La2Pt3Ge4Si (space group P-4m2) by r2SCAN → nearest neighbours (Pt–Ge) 2.47 Å, nearest neighbours (Ge–Si) 2.57 Å, nearest neighbours (La–Ge) 3.33 Å
SrCaCuF$_6$ (space group P$\bar{3}$1c) by r2SCAN → nearest neighbours (Cu–F) 2.03 Å, nearest neighbours (Ca–F) 2.25 Å, nearest neighbours (Sr–F) 2.44 Å